Within DFT (LDA), Ag2ZnGeTe4 (space group I-42m) is found to have an energy of formation of -0.08 eV per atom.
K2In2PbSn (space group P4mm) was studied in DFT-r2SCAN, where its highest zone-centre vibration of the computed cell equals 140.1 cm⁻¹.
Sr2HgO3 (space group I4/mmm) was studied in DFT-PBEsol, where its bulk modulus equals 98 GPa.
Within DFT-r2SCAN, Mg4PdIn (space group I422) is found to have a density of 4.217 g/cm³, a mean distance to the nearest neighbour of 2.828 Å, a lattice constant a of 6.811 Å, a lattice constant c of 5.407 Å and a mean distance from the In site to its 10 nearest neighbours of 2.853 Å.